With rev-vdW-DF2, we obtain for the reaction SiH3N(CH3)2* → N(CH3)2* + SiH3* on Si-terminated MnP-type RhSi(011) (axes b < a < c) precovered with 7.6 Cl per nm² (1.58 nm² cell) (remark: this method missed its lab check on clean surfaces' barriers; any barrier to entering the layer is left out) a transition-state energy relative to the gas-phase reactant of -0.51 eV. Calculations on an O atom (bonded to 4 In; 3.97 Å from the defect) at interstitial H (charge -1; as H on metal; nearest metals In at 1.8 Å, Ga at 2.9 Å, Ga at 3.0 Å, Ga at 3.2 Å and Ga at 3.3 Å) in amorphous In-Ga oxide (In:Ga = 1:1) with r²SCAN (remark: not checked against measurements; a learned potential made the glass; usually not the lowest form at this charge; without the cell's charged background, about 0.2 eV higher per unit of positive charge; with the core hole its sign may differ) yield an initial-state chemical shift of the O 1s binding energy from its mean in the defect-free film of 0.14 eV and an initial-state chemical shift of the O 1s XPS binding energy from the same atom's defect-free value of 0.01 eV. With HSE06, we obtain for a Si antisite on the C site paired with F in an interstitial position in 4H-carborundum (4H polytype, charge 0, spin 1/2, on the hexagonal site of C, about Cs symmetry, nucleus: Si with 3 C at 1.84 to 1.86 Å and 1 Si at 2.24 Å, 2.24 Å from the atom with the most spin) (remark: this charge is never the stable one; the isotropic part lacks core polarization) a ²⁹Si A-tensor principal component of least magnitude of -58.6 MHz, a ²⁹Si hyperfine parameter A2 (principal values ordered by magnitude) of -59.3 MHz and a ²⁹Si principal hyperfine coupling constant of largest magnitude of -172 MHz. Calculations on an O atom (bonded to 2 In and 1 Zn; to 3 In without the defect; 2.07 Å from the defect) at an O vacancy (charge +2; the missing O was bonded to 2 In, 1 Ga and 1 Zn; nearest metals Zn at 2.3 Å, Ga at 2.3 Å, In at 2.4 Å, In at 2.4 Å and Zn at 3.7 Å) in a-InGaZnO₄ obtained at a quenching rate of 3 K ps⁻¹ with r²SCAN (remark: not checked against measurements; a learned potential made the glass; without the cell's charged background, about 0.2 eV higher per unit of positive charge; with the core hole its sign may differ) yield an initial-state chemical shift of the O 1s binding energy from its mean in the defect-free film of 0.07 eV and an initial-state chemical shift of the O 1s XPS binding energy from the same atom's defect-free value of 0.36 eV. Calculations on Y on a lattice site in diamond (carbon) (M_tot = 0 μ_B at q = +1, M_tot = 1 μ_B at q = 0) with HISS (remark: the spin is unsure; may be a broken-symmetry spin state; such values missed their lab check) yield a vertical optical emission energy, conduction band to defect, charge +1 before capture of 4.26 eV, a vertical optical transition energy for electron ionization at q = 0 of 4.51 eV, a vertical emission energy for radiative hole capture at charge state 0 of 1.51 eV and a vertical photoionisation energy for hole release from charge state +1 of 1.75 eV. Calculations on Ag in an interstitial position in rhombohedral lithium metaniobate (space group R3c, no. 161) with r²SCAN with HSE06 band edges (remark: a lower state may be missing; less sure for a partly filled d or f shell; an unsure finite-size correction; a charge may not be stable; the host's gap is unsure; the guest may have taken a host atom's site) yield an ε(4+/5+) − Ev of 1.09 eV, an Ec − ε(4+/5+) of 3.94 eV, an ε(3+/4+) − Ev of 1.33 eV and an Ec − ε(3+/4+) of 3.70 eV. Calculations on the reaction La(OCH3)* + Cl* + CH3OH(g) → La(OCH3)2* + HCl(g) at a top La atom (originally bonded to 8 Cl) on LaCl3(10-10) (1.96 nm² cell) with HSE06-D3(BJ)//r²SCAN+rVV10 (remark: not checked against measurements) yield a ligand-uptake reaction energy of 0.61 eV. With RPBE//rev-vdW-DF2, we obtain for the reaction cyclo[CCCHCHCH]* → CHCHCHCC* on Al-terminated Ni2Al3(10-11) (remark: not checked against measurements) an energy of reaction with all species adsorbed separately of 0.62 eV. Calculations on an Ir-for-In substitution in AlInP₂ (space group P4̄m2, no. 115) with r²SCAN (remark: this charge state isn't settled) yield a nearest-neighbour Ir–P distance, charge state 0 of 2.31 Å, an off-centre displacement of the Ir atom at charge 0 of 0.03 Å, a nearest-neighbour Ir–P distance, charge state -1 of 2.31 Å, an off-centre displacement of the Ir atom at charge -1 of 0.01 Å, a nearest-neighbour Ir–P distance, charge state -2 of 2.33 Å and an off-centre displacement of the Ir atom at charge -2 of 0.03 Å. Calculations on a Ga-for-Zr substitution paired with a Ti-for-Zr substitution in m-zirconium(IV) oxide (charge -1, atom: Ga with 6 O at 1.93 to 2.47 Å, part of the defect) with r²SCAN yield a net Bader charge on Ga in the ground state of 1.98 e. With HSE06, we obtain for a Ca-for-Ga substitution paired with a Mg-for-Ga substitution in gallium mononitride (charge 0, spin 1, about C1 symmetry, nucleus: N with 3 Ga at 1.95 to 1.99 Å and 1 Ca at 2.27 Å, 3.85 Å from the atom with the most spin) a p contribution to the site's PAW-sphere spin magnetisation of 0.494 electrons. With r²SCAN+rVV10 on rescaled rev-vdW-DF2 geometries, we obtain for outward diffusion of H at the Al/Rh-terminated RhAl(110) surface (the most weakly bound atom of an adsorbed layer of 10.6 H atoms/nm² (8 per cell), with the others left on the surface, from its most stable site 2.15 to 4.3 Å deep to that up to 2.15 Å deep) (remark: not checked against measurements; not the effective barrier, as the route passes a lower minimum that would trap the atom) a transition-state energy relative to the initial state, excluding zero-point energy of 0.18 eV. Calculations on indium monoarsenide (space group F4̄3m, no. 216) (uniaxial tension along [100] superimposed on a constant hydrostatic tensile stress of 2 GPa, other stress components relaxed, stress and strain relative to the hydrostatic state) with r²SCAN yield an ε_trans (⊥ load, ⊥ [010]) at ε_axial = +15% of -3.6 %, an ε_trans (⊥ load, ⊥ [010]) at ε_axial = +17.5% of -4.0 %, an ε_trans (⊥ load, ⊥ [010]) at ε_axial = +20% of -4.3 %, an ε_trans (⊥ load, ⊥ [010]) at ε_axial = +22.5% of -4.7 %, an ε_trans (⊥ load, ⊥ [010]) at ε_axial = +25% of -5.0 % and an ε_trans (⊥ load, ⊥ [010]) at ε_axial = +27.5% of -5.3 %. With DD-r²SCAN, we obtain for a Nb-for-Hf substitution paired with a Si-for-Hf substitution in baddeleyite-type hafnium(IV) oxide (lowest-energy configuration for each charge state) (remark: not checked against measurements) a relaxation volume of the defect with charge +1, electron chemical potential at the VBM of -5.1 Å^3, a relaxation volume for q = +1, EF at the CBM of -3.9 Å^3, a ∂E^f/∂ε_biax, (001) plane, tensile ε > 0, q = +1, EF = VBM of 173 meV/% and a first derivative of the defect formation energy with respect to tensile strain, [100] uniaxial stress, q = +1, Fermi level pinned at the top of the valence band of 32 meV/%. With ωB97M-V/SMD//B3LYP-D4 with no outer waters, we obtain for the aqueous conversion of [TiCl4(OH)(H2O)]²⁻ (octahedral, doublet) to [TiCl4(OH)]²⁻ (trigonal bipyramidal, doublet) (balanced by liquid water) (remark: not checked against measurements) a ΔG°(25 °C) of 7.0 kJ mol⁻¹. Calculations on the reaction Si-C + CH3OH → Si-OCH3 + H-C of one molecule with one Si-C bond in organosilicate glass (SiCOH) with 25% of its bridges as Si-CH₂-Si (Si₃₂C₁₆O₄₈H₃₂ model) (for one representative 1.86 Å Si–C bond, attacked Si coordinated by 2 O and 2 C, leaving C by 2 H and 2 Si, at 108°, 110° and 118° to the breaking bond) with r²SCAN on r²SCAN+rVV10 geometries (remark: barely checked against measurements; the glass is a bond-switching model; probably about 0.2 eV too low, to judge by coupled cluster on molecules) yield a TS energy (relative to the isolated molecule and bare glass) of 2.10 eV and an activation barrier ΔE‡ referenced to the molecule's most stable precursor state at the bond of 2.44 eV. Calculations on atomic H adsorbed on Ni/Si-terminated NiSi(111) precovered with 1.9 Me-amd per nm² (1.54 nm² cell, Me-amd: N,N'-dimethylacetamidinate) with rev-vdW-DF2 (remark: this method missed its lab check on clean surfaces; the search may have missed a lower arrangement of the layer) yield a ΔE_form, H₂(g) reference of -0.55 eV. Calculations on HF attack on a Si(OH)₂F-OSiH₃ cluster representing SiO₂ with Si–O bond rupture in aqueous medium (microsolvated by 2 extra waters, 1 mol/L etchant, associative route) with ωB97M-V/SMD//B3LYP-D4 (remark: this method missed its lab check) yield a Gibbs free energy of the reactant complex relative to the separated reactants at 25 °C of 18.5 kJ mol⁻¹, a first transition-state Gibbs energy referenced to infinitely separated reactants (silicon–fluorine bond formation and 2 hydrogen transfers, 25 °C) of 46.2 kJ mol⁻¹, a G_rel of the 1st intermediate (adduct, T = 25 °C, referenced to separated reactants) of 30.3 kJ mol⁻¹, a relative Gibbs energy of TS2 (hydrogen transfer, 25 °C, separated reactants as zero) of 35.8 kJ mol⁻¹, a relative Gibbs energy of the adduct INT2 (25 °C, separated reactants as zero) of 35.2 kJ mol⁻¹ and a ΔG(TS3, Si–O cleavage) vs. separated reactants at 25 °C of 35.6 kJ mol⁻¹. Calculations on thermal ALD of MoSi2 on Mo/Si-terminated tetragonal MoSi2(110) from MoBr4, then Si2Cl6, then H2 (doses: 10 Pa for 2 s then 100 Pa for 10 s then 100 Pa for 10 s, with 5 s purges) with a mean-field microkinetic model on r²SCAN+rVV10//rev-vdW-DF2 (worse than guessing on published processes) (remark: this model missed its lab check; growth from the precursor alone may be false; some by-products' volatility is assumed; self-limited growth; the outcome rests on a by-product's vapour pressure, which is very unsure) yield a net growth per cycle (GPC) of Mo at 400 °C of 11 atoms/nm² and a net growth per cycle (GPC) of Si at 400 °C of 22 atoms/nm². With r²SCAN+rVV10, we obtain for barium-doped ZrO₂ in the polar Pca2_1 phase, Ba on 6.25% of cation sites with compensating V_O on 3.12% of O sites ((111) layer under equibiaxial strain of 0%, one Zr₃₀Ba₂O₆₂ special quasi-random cell, domain-wall-free switching through Pbcm with oxygen displaced across the cation layers) (remark: this method missed its lab check; real films switch at far lower fields) a homogeneous-switching coercive field from the path's steepest slope, forward of 16.0 MV/cm and an intrinsic coercive field from the maximum slope of the switching path, backward of 14.2 MV/cm. Calculations on the surface reaction RhCl(PF₃)₂(ads) → RhCl(PF₃)(ads) + PF₃(ads) on NH-covered Rh(211) (7.9 NH per nm²) (slab area 1.78 × 10⁻¹⁴ cm² per cell) with harmonic transition-state theory on r²SCAN+rVV10//rev-vdW-DF2 (remark: the same calculation in rev-vdW-DF2 missed its lab check on clean surfaces' barriers; the saddle has no imaginary mode on a rigid slab; the slab's lower magnetic state isn't used; may be too fast, as any rise to the separated fragments isn't counted) yield a log10 of the reactive sticking coefficient at 300 °C, neglecting site blocking by the layer of 0.0. With ωB97M-V//ωB97X-D3(BJ), we obtain for the gas-phase dissociation IrCp(vtms)⁻ (rearranged) → Ir(vtms)⁻ + Cp (vtms: vinyltrimethylsilane) (remark: not checked against measurements) an energy of dissociation at 0 K of 4.40 eV. Calculations on an In atom (bonded to 6 O at 2.15 to 2.37 Å) in amorphous multicomponent oxide with In, Ga and Zn cations in a mole ratio of 2:1:3 (no defects, quench #5) with r²SCAN (remark: such values missed their lab check, which had only other elements; a learned potential made the glass) yield a ¹¹⁵In quadrupole coupling C_Q (eQV_zz/h) of 77 MHz and an electric field gradient asymmetry parameter of 0.44. With LAK + Landauer transport, we obtain for the N impurity in a Σ3 [11̄0](112) symmetric tilt boundary of FCC Ir (at interstitial sites, 2.76 atoms nm⁻² of solute) (remark: the same calculation in r2SCAN missed its lab check on pure metals' clean boundaries; the solute changed the boundary's structure; may not be converged) a ΔγGB (specific resistance change from the clean GB) of -0.036 fΩ m², a Sharvin-corrected specific resistance of 0.567 fΩ m², a mean electron reflectivity of 52.7 % and a conductance per area from the Landauer formula of 0.9298 ×10¹⁵ S/m². With PBEsol on HSE06 geometries, we obtain for F on O's site next to interstitial H in cubic Y2O3 (space group Ia-3) (charge -1, spin 1/2, about C1 symmetry, nucleus: Y with 6 O at 2.25 to 2.37 Å, 3.74 Å from the atom with the most spin) (remark: hardly checked against measurements for such a metal; the orbital term is left out, and may be large; the isotropic part lacks core polarization) an isotropic hyperfine constant a of yttrium-89 of -22.9 MHz and an anisotropic ⁸⁹Y hyperfine parameter b (A∥ = a + 2b) of -2.52 MHz. With HSE06, we obtain for Cr on Al's site in wurtzite AlN (space group P63mc) (charge -1, spin 2, about C3v symmetry, nucleus: Cr with 4 N at 2.03 to 2.07 Å, part of the defect and with the most spin) (remark: transition-metal guests' couplings missed their lab check; the orbital term is left out, and may be large) a ⁵³Cr principal hyperfine coupling constant (smallest in magnitude) of 15.4 MHz, a ⁵³Cr principal hyperfine coupling constant (intermediate in magnitude) of 15.4 MHz, a largest-magnitude principal value of the ⁵³Cr hyperfine tensor of 35.1 MHz and a core contribution to the hyperfine constant A_iso(⁵³Cr) of 48.4 MHz. With r²SCAN+rVV10, we obtain for polar orthorhombic (Pca21) Hf0.5Zr0.5O2 with Y on 3.12% of the cation sites and P on 3.12% of the cation sites (stress-free, one quasi-random Hf15Zr15YPO64 cell, uniform polarization reversal with oxygen crossing the cation planes, through Pbcm) a mean anion–cation relative displacement of 0.761 Å and a path-averaged dynamical charge of the anion of -2.05 e. With r²SCAN, we obtain for the Zr-Cl pair (Zr on Cu's site and Cl on Cu's site) in copper (space group Fm3̄m, no. 225) (periodic simulation cell of 108 sites) (remark: not checked against measurements; only an order of magnitude, with no vibrational entropy) a log10 of the equilibrium association constant K = [XY]/([X][Y]) in dilute solution at 100 °C (pair and free-solute concentrations per host atom) of 5.8 and a log10 of the equilibrium association constant K = [XY]/([X][Y]) in dilute solution at 400 °C (pair and free-solute concentrations per host atom) of 3.7. Calculations on the ligand transfer O* + BF3 → O-BF2* + F*, which hands F to a top Al atom (originally bonded to 3 O) on clean α-Al₂O₃(0001) surface (periodic surface cell, 1.37 nm² in area) with RPBE//r²SCAN+rVV10 (remark: not checked against measurements) yield a ΔE_ads before reaction (negative if bound) of -0.84 eV. Calculations on a near-interface N vacancy in SiO₂/Si₃N₄ (interface 1, depth 1.1 Å into a-SiO₂, first shell of 3 Si, Fermi energy at the a-Si₃N₄ VBM, molecular N₂ as reference) with HSE06 (remark: one site in one model; the defect moves or rebonds away from this site; its rebonding leaves an atom further out short of a bond; not converged with the cell's size; not checked against measurements) yield a formation energy, charge state 0 of 2.63 eV. With DD-r²SCAN, we obtain for Fe on Hf's site in HfSiO4 (space group I41/amd) (net spin 7 μB at charge +1 and 6 μB at charge 0, in a metastable form at charge +1) (remark: the spin is unsure; from an extrapolated curve; such barriers missed their lab check, and real ones can be far lower) a classical h⁺ capture barrier (CCD curve crossing, q_initial = 0) of 0.01 eV and a Marcus activation energy for hole capture by the defect in charge state 0 of 0.02 eV. With r²SCAN+rVV10, we obtain for Cl₂ on θ-TaN(0001) with a full NH layer in place of the next N layer (coverage 1.12 per nm², reacted: split into 2 × Cl (unbound), 1 Cl-Cl bond opened) (remark: not checked against measurements; an idealized termination; other products may be lower) a reactive chemisorption energy, gas-phase reference (negative = exothermic) of -1.47 eV.